Q: What does r2SCAN+rVV10 give for a hexagonal BN(0001)/cubic NbN(100) stack (remark: an idealized interface; this method failed its lab check)?
A: The clamped-ion inverse interface capacitance is -0.1 m²/F and the excess equivalent oxide thickness Δteq at fixed ionic positions is 0.0 Å.

Task: estimate the r2SCAN+rVV10 with HSE06 band edges result for hexagonal Sm(0001) on top of rhombohedral Ca2AsI(10-14) (remark: this method failed a lab check: a barrier's change between two metals on one substrate; 4f levels left out).
Answer: ΦBn 0.23 eV and ΦBp 1.88 eV

Q: What does r2SCAN+rVV10 give for Ag(111)/rutile-type IrO2(100)?
A: The interfacial work of separation is 1.68 J/m^2, the Wad (capped at 2γ_metal) is 1.68 J/m^2, the wetting angle θ is 69 ° and the equilibrium interface separation deq is 1.79 Å.

Task: estimate the r2SCAN result for the VB2/diamond(001) interface.
Answer: interface energy 4.11 J/m^2

Q: What does r2SCAN with HSE06 band edges give for the LaTe/6H-SiC(0001) interface (remark: this method failed its lab check)?
A: The ΦBn is 1.05 eV and the ΦBp is 1.86 eV.

Q: What does r2SCAN give for the CrB/AlGaAs2(001) interface?
A: The interface energy is 2.21 J/m^2.

Q: What does r2SCAN+rVV10 give for an orthorhombic BaCu2S2(001)/tetragonal LaCuOS(101) stack?
A: The interfacial work of separation is 1.47 J/m^2, the minimum distance across the interface d_min is 2.00 Å and the interface dipole is 0.47 eV.

Task: estimate the r2SCAN with HSE06's opening result for a-SiO2/largely crystalline HfO2 with a dipole layer of mixed oxide, 75% Lu plus 25% Sr (remark: a learned potential made the glass).
Answer: theoretical Eg(slab) 4.897 eV

Task: estimate the r2SCAN+rVV10 with HSE06 band edges result for hexagonal TaSi2(10-11) on top of tetragonal InGaSb2(100) [zincblende (110)] (remark: this method failed a lab check: a barrier's change between two metals on one substrate).
Answer: ΦBn -0.16 eV and ΦBp 0.28 eV

Task: estimate the HSE06 + spin-orbit coupling result for the AlSb/Al0.125Ga0.875As0.25Sb0.75 heterojunction on InAs(001).
Answer: conduction band offset of Al0.125Ga0.875As0.25Sb0.75 with respect to AlSb -0.596 eV, valence band offset of AlSb with respect to Al0.125Ga0.875As0.25Sb0.75 -0.304 eV, theoretical energy gap of AlSb 1.419 eV and theoretical energy gap of Al0.125Ga0.875As0.25Sb0.75 0.519 eV

Q: What does r2SCAN with HSE06 band edges give for the RuO2/ZnO(10-10) interface (remark: this method failed its lab check)?
A: The ΦBn is 0.80 eV and the ΦBp is 1.70 eV.

Q: What does r2SCAN+rVV10 give for a cubic TiW(111) [bcc (111)]/InSe(0001) [P63/mmc] stack?
A: The minimum distance across the interface d_min is 2.48 Å and the interface dipole is -1.83 eV.

Q: What does r2SCAN give for the VNi2/c-BN(001) interface?
A: The interface energy is 3.64 J/m^2.

Q: What does r2SCAN+rVV10 with HSE06 band edges give for orthorhombic LaYO3(100) grown on tetragonal Ba2ZnN2(001)?
A: The valence band offset of LaYO3 with respect to Ba2ZnN2 is -2.65 eV and the conduction band offset of LaYO3 with respect to Ba2ZnN2 is 2.52 eV.

Q: What does r2SCAN with HSE06 band edges give for the ZrW2/Si(001) interface (remark: this method failed its lab check)?
A: The ΦBn is 0.28 eV and the ΦBp is 0.84 eV.

Q: What does r2SCAN+rVV10 give for Pt(001)/C(001) (diamond type)?
A: The equilibrium interface separation deq is 1.87 Å.

Task: estimate the r2SCAN+rVV10 with HSE06 band edges result for WTe2 on PtSeTe (remark: this method failed a lab check: barrier for holes).
Answer: valence band offset of PtSeTe with respect to WTe2 -0.036 eV

Task: estimate the r2SCAN with hybrid band edges result for the Ta0.9Lu0.1O2.4–GaN interface (remark: a learned potential made the glass; this method failed a lab check: barrier for electrons).
Answer: conduction band offset of Ta0.9Lu0.1O2.4 with respect to GaN 1.127 eV

Q: What does HSE06 + spin-orbit coupling give for the Ga0.75Al0.25N/Ga0.25Al0.75N heterojunction on GaN(0001) (remark: this method failed a lab check: barrier for holes)?
A: The valence band offset of Ga0.75Al0.25N with respect to Ga0.25Al0.75N is 0.227 eV.

Q: What does r2SCAN with HSE06 band edges give for ScB12 on 4H-SiC(0001) (remark: this method failed its lab check)?
A: The ΦBn is 0.71 eV and the ΦBp is 2.42 eV.

Task: estimate the r2SCAN+rVV10 with HSE06 band edges result for P-3m1 TiTe2(0001) on R-3c CaCO3(0001) (remark: this method failed a lab check: a barrier's change between two metals on one substrate).
Answer: ΦBn 4.54 eV and ΦBp 2.59 eV

Task: estimate the r2SCAN+rVV10 result for a tetragonal BaWO4(101)/tetragonal ScPO4(100) stack.
Answer: interfacial work of separation 0.66 J/m^2, minimum distance across the interface d_min 2.07 Å and interface dipole -2.86 eV

Task: estimate the r2SCAN+rVV10 with HSE06 band edges result for tetragonal MgGeAs2(101) grown on tetragonal CuInSe2(101), lattice match 2 (remark: this method missed its lab check).
Answer: valence band offset of MgGeAs2 with respect to CuInSe2 0.50 eV and conduction band offset of MgGeAs2 with respect to CuInSe2 1.27 eV

Q: What does HSE06 give for H_i at the Pd(001)/GaAs(001) interface (1.56 x 10^14 cm^-2) (remark: a coarse k-mesh; an idealized interface; the same calculation in r2SCAN failed its lab check on Si and Ge)?
A: The ΔSBH for electrons (doped − undoped) is 0.00 eV.

Task: estimate the a dielectric-dependent hybrid + spin-orbit coupling result for the PbSn0.5Zr0.5O3/LaScO3 heterojunction on PbSn0.5Zr0.5O3(001) (remark: this method failed a lab check: barrier for electrons).
Answer: conduction band offset of LaScO3 with respect to PbSn0.5Zr0.5O3 1.832 eV

Task: estimate the r2SCAN result for the LaSi/c-BN(110) interface.
Answer: interface energy 3.32 J/m^2

Task: estimate the r2SCAN+rVV10 result for a tetragonal SrHCl(001)/tetragonal SnO(001) stack.
Answer: interfacial work of separation 0.18 J/m^2, minimum distance across the interface d_min 3.58 Å and interface dipole 0.12 eV

Q: What does r2SCAN+rVV10 with HSE06 band edges give for cubic Au(100) on top of orthorhombic SiSe2(110) (remark: this method failed a lab check: a barrier's change between two metals on one substrate)?
A: The ΦBn is 0.51 eV and the ΦBp is 2.14 eV.

Task: estimate the r2SCAN+rVV10 result for a cubic Cr(110)/tetragonal CdSiAs2(101) stack.
Answer: minimum distance across the interface d_min 2.43 Å and interface dipole 0.21 eV

Q: What does r2SCAN give for a film of Nb3Rh on Al2O3 (remark: a learned potential made the glass)?
A: The vacuum work function of the separated metal slab is 3.877 eV and the unrelaxed work of separation is 2.800 J/m^2.

Q: What does HSE06 + spin-orbit coupling give for the InAs/Ga0.375Al0.625Sb heterojunction on GaSb(001)?
A: The conduction band offset of Ga0.375Al0.625Sb with respect to InAs is 1.390 eV, the valence band offset of InAs with respect to Ga0.375Al0.625Sb is -0.351 eV, the theoretical energy gap of InAs is 0.263 eV and the theoretical energy gap of Ga0.375Al0.625Sb is 1.302 eV.

Task: estimate the r2SCAN with HSE06 band edges result for ZrB12 on InAs(001) (remark: this method failed its lab check).
Answer: ΦBn -0.46 eV and ΦBp 0.71 eV